DFT results

When the germanium-nitrogen pair (Ge_Si–N_O) in quartz (SiO2) (space group P3_221, trigonal) (charge 0, spin 1/2, about C1 symmetry, nucleus: Ge with 3 O at 1.73 Å and 1 N at 1.80 Å, part of the defect, 1.8 Å from the atom with the most spin) is calculated with r²SCAN on HSE06 geometries, the quadrupole coupling eQVzz/h of ⁷³Ge is 21.6 MHz and the net spin on the atom (in its Voronoi cell) is 0.000 electrons.
We ran PBE0-D3(BJ)//ωB97X-D3(BJ) on the ionizing collision of an electron with a free InCl2 molecule producing InCl + Cl⁺ + 2e (remark: not checked against measurements) and found that its thermochemical threshold energy at 0 K is 14.90 eV.
When titanium substituting for indium (Ti_In) in ZnInGaO4 (space group R3m, rhombohedral) (ordered host, defect charge +1, defect density 1E20/cm³, carrier scattering of phonons omitted, direction-averaged) is calculated with HSE06 (partly with r²SCAN force constants) + T-matrix and Boltzmann transport (remark: the same calculation in r2SCAN missed its lab check on dopants that give free carriers; the defect's scattering is probably a little low; the change in the bonds probably reaches beyond the atoms calculated; the real, disordered material conducts heat much less well), the lattice thermal conductivity at 200 K is 37.3 W/(m K), the lattice thermal conductivity at 400 K is 16.2 W/(m K) and the lattice thermal conductivity at 600 K is 10.4 W/(m K).
When a boron self-interstitial (B_i) in zinc-blende BN (charge +2, spin 1/2, about C3v symmetry, nucleus: B with 3 N at 1.48 Å and 3 B at 1.72 Å, part of the defect and with the most spin) is calculated with r²SCAN on HSE06 geometries (remark: this charge is never the stable one), the quadrupole coupling eQVzz/h of ¹¹B is -1.95 MHz and the net spin on the atom (in its Voronoi cell) is 0.523 electrons.
When the reaction N-H* + MoO2Cl2 → N-MoO2Cl* + HCl at a full inhibitor layer of butylamine (bound by BuNH2 → C4H11N*; 1.7 per nm²), less one molecule per cell, on amorphous Si3N4 surface with 4.3 NH2 nm⁻² and 4.3 NH nm⁻² (slab cell with a surface area of 1.16 nm²) is calculated with r²SCAN+rVV10 (remark: not checked against measurements; its edge-sharing tetrahedra may be unusually reactive; one patch of a glass that a learned potential made; the slab has a lower form), the reaction energy (from the separated reactants to the separated products) is -0.63 eV.
We ran LC-ωPBE-D3(BJ)/SMD//B3LYP-D4 on Si-O hydrolysis of Si(OH)3-OGa(OH)2(H2O) (Ga silicate cluster) aided by H3PO4(aq) (with 3 extra explicit water molecules and 1 M etchant, via an associative route) (remark: this method missed its lab check; the metal has fewer neighbors than in many solids, so may react far more easily than its film; the metal may hold too few waters; forms with a further bridge, which can be much lower, were left out) and found that its Gibbs energy barrier at 25 °C (largest rise from the reactants or any minimum reached first) is 77.2 kJ/mol and its log10 of the Eyring rate per bond in s⁻¹ (25 °C, 1 mol/L of etchant) is -0.7.
We ran ωB97X-D3(BJ) on gaseous TeOBr2⁺ (doublet, cation of: dibromooxotellurium) and found that its Te-O distance is 1.896 Å, its Te-Br distance (center to ligand) is 2.392 Å, its Br-Te-Br angle is 100 degrees and its Br-Te-O angle is 99 degrees.
We ran PBEsol on Ni3Si in amorphous form (quenched from the melt) (remark: one sample is partly crystalline; a learned potential made the glass) and found that its density of states at the Fermi level is 0.72 states/(eV atom) and its energy above the Pm-3m crystal is 0.143 eV/atom.
We ran rev-vdW-DF2 on r²SCAN+rVV10 geometries on the reaction Si-CH3 + HCl → Si-Cl + CH4 of one molecule with one Si-CH3 bond in a-SiC:H with 42 at.% H (modeled as Si40C44H60) (at one 1.89 Å bond picked for a low product, with the attacked Si bonded to 4 C, and the leaving C to 3 H and 1 Si at angles of 104°, 109° and 122° to the bond) (remark: barely checked against measurements; the glass is a bond-switching model; probably about 0.2 eV too low, to judge by coupled cluster on molecules; the highest of 2 saddles) and found that its transition-state energy (relative to the free gas and the empty glass) is 1.32 eV and its activation barrier (from the molecule's lowest state beside the bond) is 1.63 eV.
When substitutional Mg on the Ni site at the Σ3 (112)[1-10] symmetric tilt grain boundary of CsCl-type NiAl (solute on the roomiest Ni site, 0.80 nm² of boundary per solute atom) is calculated with r2SCAN (remark: not checked against measurements), the segregation energy from a substitutional site in bulk NiAl (negative if bound) is -0.27 eV.
When the reaction Si-H* + Ru(dmpd)2 → Si-Ru(dmpd)* + Hdmpd (with further changes of bonds; Ru(dmpd)2 = bis(2,4-dimethylpentadienyl)ruthenium) on 2×1-reconstructed Si(100) with both atoms of each dimer terminated by one H apiece (slab cell with a surface area of 1.18 nm²) is calculated with HSE06-D3(BJ)//r²SCAN+rVV10 (remark: r2SCAN+rVV10 missed its lab check on barriers; a lower path may exist; crowded by its periodic images; the saddle may be that of another motion), the activation barrier (from the adsorbed state) is 1.44 eV and the transition-state energy (relative to the separated reactants) is 0.71 eV.
When RuCl(CO)3* dissociation to Ru(CO)3* + Cl* over the Ru/Si-terminated CsCl-type RuSi(110) slab is calculated with harmonic transition-state theory on r²SCAN+rVV10//rev-vdW-DF2 (remark: the same calculation in rev-vdW-DF2 missed its lab check on barriers), the log10 of the forward rate constant in s⁻¹ (200 °C) is 6.6, the log10 of the forward rate constant in s⁻¹ (300 °C) is 7.8, the log10 of the forward rate constant in s⁻¹ (400 °C) is 8.7 and the log10 of the backward rate constant in s⁻¹ (300 °C, per site at unit coverages) is 7.8.